crystal, symmetry, theory, remark, formation energy [eV per atom]
tetragonal sodium cadmium tin telluride Na2CdSnTe4, "I-4, tetragonal", HSE06, -, -0.64
Sc3Hf2ZrNi6, C2/m, SCAN+rVV10, doubtful: it includes the strain energy of another functional's geometry, -0.48